According to r²SCAN, ordered Ga₀.₅Al₀.₂₅In₀.₂₅As₀.₇₅Sb₀.₂₅ in Cm, monoclinic has a shortest Al nearest-neighbour distance of 2.457 angstrom and a distance from aluminum to the furthest atom in its first coordination sphere of 2.630 angstrom.